Within r²SCAN+rVV10, Na in an interstitial position in ordered Hg0.5Cd0.5Te [R3m, rhombohedral] is found to have a Na–host binding energy for a single guest atom of 0.62 eV, a voltage for inserting one sodium atom of 0.62 V, a volume change on inserting one Na atom of 22.1 Å³ and a Na-induced change in net cell magnetic moment (one atom added) of 0.00 μ_B.
Interstitial Na in Fe3AlSi2 [P4/mmm] was studied in r²SCAN (remark: with one Fe atom pushed out of its site, with the framework broken), where its Na–host binding energy for a single guest atom equals -6.54 eV.
Na in an interstitial position in Fe2RbP2 [I4/mmm, tetragonal] was studied in r²SCAN (remark: may include the filling of a band), where its Na–host binding energy for a single guest atom equals -0.99 eV and its voltage for inserting one sodium atom equals -0.99 V.